Compound & Symmetry & Method & E_f [eV/atom] \\
\hline
FePtNi3 & #107 & PET-OMat-S (machine-learned potential) & -0.04 \\
ZrTi2O6 & #5 & MACE-MPA-0 (machine-learned potential) & -3.19 \\